{"compound": "ScCu2F8", "space_group": "C2/m", "method": "HSE06", "computed Eg [eV]": 0.00}
{"compound": "BiRbSiS4", "space_group": "P2_1/c", "method": "r2SCAN+rVV10", "electron mass 4° off the a-axis [m_0]": 0.37, "electron effective mass along b [m_0]": 0.54, "electron m* at 4° relative to the a–b plane normal [m_0]": 3.0}
{"compound": "Nd3O7P", "space_group": "C2/m", "method": "r2SCAN shifted to the HSE06 gap", "refractive index n (λ → ∞)": 1.82, "high-frequency dielectric constant": 3.32, "index of refraction at 589 nm": 1.85, "optical birefringence (λ → ∞)": 0.054, "optical anisotropy Δn (589 nm)": 0.059, "Abbe no.": 50}
{"compound": "FeNi3", "space_group": "Pmmn", "method": "r2SCAN", "g(EF) [per eV per atom]": 0.71}
{"compound": "Cs3MgZn2F9", "space_group": "P-3m1", "method": "HSE06", "computed minimum vertical gap between the valence and conduction bands [eV]": 7.26, "computed band-gap energy (incl. SOC) [eV]": 7.19}
{"compound": "CoBaNaF6", "space_group": "P2_1/c", "method": "r2SCAN+U", "formation energy from the elements [eV per atom]": -3.07}
{"compound": "Al5Ni4Nb", "space_group": "P4/mmm", "method": "r2SCAN", "absorptive part of the interband relative permittivity at 0.5 eV": 75, "absorptive part of the interband relative permittivity at 0.75 eV": 33, "absorptive part of the interband relative permittivity at 1 eV": 24, "absorptive part of the interband relative permittivity at 1.25 eV": 18, "absorptive part of the interband relative permittivity at 1.5 eV": 19, "absorptive part of the interband relative permittivity at 2 eV": 15}
{"compound": "Y2OI3", "space_group": "C2/m", "method": "r2SCAN+rVV10", "energy above the convex hull [meV atom⁻¹]": 42, "cohesive energy Ec [eV per atom]": 4.88, "mass per unit volume [g/cm3]": 4.90, "formation enthalpy with spin-orbit coupling [eV per atom]": -2.215}
{"compound": "Ga7Ir3", "space_group": "Im-3m", "method": "r2SCAN", "atomic volume [Å³/atom]": 16.9}
{"compound": "AlGa2Ag3", "space_group": "Pmmn", "method": "r2SCAN", "plasma energy [eV]": 6.16, "vF,rms [×10⁵ m/s]": 9.87, "product of resistivity and mean free path [×10⁻¹⁶ Ω m²]": 13.5, "lowest plasma frequency ωp [eV]": 5.60, "largest principal value of ωp [eV]": 6.43, "ρλ product along the best axis [×10⁻¹⁶ Ω m²]": 12.5}
{"compound": "ZrCu2Zn9", "space_group": "P6/mmm", "method": "r2SCAN", "magnitude of the Cu quadrupole coupling constant [MHz]": 6.96, "highest zero-field quadrupole resonance frequency of the Cu nuclei [MHz]": 3.48}
{"compound": "MnNa2Te2", "space_group": "Ibam", "method": "r2SCAN+rVV10", "energy above the convex hull [meV atom⁻¹]": 0.0, "cohesive energy Ec [eV per atom]": 3.08, "mass per unit volume [g/cm3]": 4.12, "formation enthalpy with spin-orbit coupling [eV per atom]": -0.923}
{"compound": "MnBr3 (manganese tribromide)", "space_group": "P-1", "method": "r2SCAN+U+rVV10", "mh* at 8° from [1−10] [m_0]": 2.1, "mh* at 20° from [11−1] [m_0]": 6.7, "mh* at 10° from [111] [m_0]": 12}
{"compound": "Rb2PbMgF6", "space_group": "Fm-3m", "method": "r2SCAN", "number of 4p electrons per rubidium atom in filled states": 6.0, "centre of gravity of the occupied Rb 4p states with respect to the top of the valence band [eV]": -8.76, "number of 6s electrons per lead atom in filled states": 1.9, "centre of gravity of the occupied Pb 6s states with respect to the top of the valence band [eV]": -4.29, "number of 6p electrons per lead atom in filled states": 0.7, "centre of gravity of the occupied Pb 6p states with respect to the top of the valence band [eV]": -3.55}
{"compound": "Hf3Zr2Co2", "space_group": "C2/m", "method": "r2SCAN", "elastic tensor component C44 [GPa]": 48.0, "elastic tensor component C55 [GPa]": 37.3, "elastic tensor component C66 [GPa]": 56.5, "elastic tensor component C15 [GPa]": 2.4, "elastic tensor component C25 [GPa]": 1.9, "elastic tensor component C35 [GPa]": 2.7}
{"compound": "Ac2GeBr2", "space_group": "P-3m1", "method": "r2SCAN+rVV10", "computed smallest direct gap including spin–orbit coupling (SOC) [eV]": 0.64}